The (1 1 2) surface of tetragonal Ta5Si3 was studied in DFT (r2SCAN), where its specific surface energy equals 2.55 J/m².

Within r²SCAN+rVV10, for the best-conducting or the mean polarisation, HfZn2Ga in P4/mmm (remark: above a zero of ε1 at 1.49 eV that is too damped to count) is found to have an energy of the first plasmon for the polarisation of highest conductivity or averaged over polarisations of 14.78 eV.

Within DFT (r2SCAN), Sr2Bi2O2S3 in C2/m is found to have a lattice thermal conductivity κa at 300 K from r2SCAN BTE calculations of 1.25 W/(m·K), a lattice thermal conductivity along the b axis at 300 K (BTE, r2SCAN) of 2.83 W/(m·K), a κL along c at 300 K (r2SCAN-BTE) of 0.99 W/(m·K), a κ-weighted median phonon MFP (r2SCAN, BTE, 300 K) of 6.8 nm, an isotropic average of the lattice thermal conductivity tensor at 300 K without isotopic disorder (phonon Boltzmann equation, r2SCAN meta-GGA) of 1.75 W/(m·K) and a r2SCAN BTE 4ph share of heat-carrying phonon scattering at T = 300 K of 13.3 %.

Within r²SCAN+rVV10, the (10-14) surface of BiRbTe2 in R-3m, rhombohedral is found to have a specific surface energy of 0.28 J/m².

Within BSE on r²SCAN, SrS3 in Aea2, orthorhombic is found to have a sulfur K-edge XANES linear dichroic signal of 0.18 Mb and an E_CBM − E_peak for the first S K-edge XANES peak (BSE) of 2.2 eV.

Within Meep, on r²SCAN, Tb2Rh6Si in Fm-3m is found to have an extinction ratio of the wire-grid polariser at a wavelength of 365 nm of 28.0 dB and a TM transmittance of the wire-grid polarizer at 365 nm of 66 %.

The (001) surface of Sc6Ir2O in P21/c was studied in DFT (r2SCAN), where its specific surface energy equals 1.37 J/m².

Ba4Ti3O10 in Fmm2 was studied in r²SCANh, where its formation energy from the elements equals -3.38 eV atom⁻¹.

InTe in P63/mmc, hexagonal (temperature: 600, bands: hse06, doping: 19) was studied in Boltzmann transport at a constant relaxation time (r²SCAN's bands fitted to HSE06's, with spin-orbit coupling), where its Seebeck coefficient at 600 K and a hole concentration of 10¹⁹ cm⁻³ in the constant relaxation time approximation equals 262 uV/K, its hole inertial (conductivity) effective mass at 600 K for p = 10¹⁹ cm⁻³ equals 0.28 m_0, its p-type complexity factor Nv*K* at 600 K and p = 10¹⁹ cm⁻³ equals 1.6, its (S²σ)_max for hole doping (CRTA, τ = 10 fs, T = 600 K) equals 9.2 μW/(cm K²), its peak thermoelectric power factor (PF) for holes along the most favourable axis at 600 K with a constant relaxation time of 10 fs equals 18.5 μW/(cm K²) and its p-type power factor anisotropy at 600 K (best-axis peak over worst-axis value at the same doping) equals 4.2.

Within r²SCAN+rVV10, GaLaTe2 in P21/m, monoclinic is found to have a net spin moment of 0.00 μB per atom.

Within r²SCAN, from the Fermi surface, Ni2Se3 in P-31c, trigonal is found to have an average plasma frequency ωp of 2.54 eV.

Measurements on TiBaO3 (P4mm) find a band gap of 3.4 eV. Within G0W0 with spin-orbit coupling, rhombohedral TiBaO3 is found to have a calculated band gap Eg of 4.24 eV.

Within DFT (r2SCAN), the (010) surface of PtSnS in Pca21 is found to have a specific surface energy of 0.62 J/m².

Within DD-RSH-CAM with spin-orbit coupling, pyrochlore Hf2Y2O7 is found to have a calculated band gap Eg of 5.98 eV.

Within hybrid DFT (HSE06), cubic ZrOS is found to have a calculated direct band gap of 4.24 eV and a calculated Eg^SOC of 3.47 eV.

MnNdO3 in Pnma, orthorhombic was studied in r²SCAN+U, where its B0 equals 152 GPa.